Simulation summary

We ran HISS+SOC on orthorhombic AlBNAs (Pmm2, orthorhombic) and found that its electronic density of states near the Fermi level (within about 0.2 eV) is 0.155 states/eV per atom and its mean Fermi velocity ⟨vF⟩ is 9.822 10⁵ m/s.

We ran vdW-DF on D022 titanium trialuminide and found that its electronic density of states near the Fermi level (within about 0.2 eV) is 0.446 states/eV per atom and its mean Fermi velocity ⟨vF⟩ is 4.546 10⁵ m/s.

We ran LDA on hexagonal tricobalt nitride (P6322, hexagonal) and found that its electronic density of states near the Fermi level (within about 0.2 eV) is 1.331 states/eV per atom, its spin polarization ratio near the Fermi energy is -37.95 % and its largest single-site spin moment (m_max) is 0.768 μ_B.

When monoclinic Sn5GeSi3C (Cm, monoclinic) is calculated with optB88-vdW, the electronic density of states near the Fermi level (within about 0.2 eV) is 0.054 states/eV per atom.

We ran AM05 on tetragonal CaZrCu2 (P4/mmm, tetragonal) and found that its electronic density of states near the Fermi level (within about 0.2 eV) is 0.928 states/eV per atom.

We ran r2SCAN on Pt2AuZn (Pmm2) and found that its electronic density of states near the Fermi level (within about 0.2 eV) is 0.380 states/eV per atom, its mean Fermi velocity ⟨vF⟩ is 6.871 10⁵ m/s, its orientationally averaged unscreened plasma frequency is 5.945 eV and its orientationally averaged ρλ figure of merit is 11.13 10⁻¹⁶ Ω m².

When MoZnAl2 (I-4m2) is calculated with mBEEF (remark: doubtful: the average over energy may be far from the value at the Fermi level itself, and can even change the other way), the electronic density of states near the Fermi level (within about 0.2 eV) is 0.089 states/eV per atom.

We ran r2SCAN+SOC on trigonal ScHf2N3 (P-3m1, trigonal) and found that its electronic density of states near the Fermi level (within about 0.2 eV) is 0.247 states/eV per atom.

When rhombohedral Ta2CoNi3 (R-3m, rhombohedral) is calculated with r2SCAN, the electronic density of states near the Fermi level (within about 0.2 eV) is 1.160 states/eV per atom.

When Cu2Se (C2/m) is calculated with TASK, the electronic density of states near the Fermi level (within about 0.2 eV) is 0.117 states/eV per atom.

We ran WC on Ru4RhAl5 (P4/m) and found that its electronic density of states near the Fermi level (within about 0.2 eV) is 0.697 states/eV per atom.

When Fe3PdB2 (Fmm2) is calculated with HISS, the electronic density of states near the Fermi level (within about 0.2 eV) is 0.270 states/eV per atom, the spin polarization ratio near the Fermi energy is -11.73 % and the largest single-site spin moment (m_max) is 3.258 μ_B.